Simulation summary

At the PET-OMat-S (machine-learned potential) level, ScCdInO4 (space group R3m) (at 7.5 GPa) shows a mean atomic volume of 13.5 Å³/atom.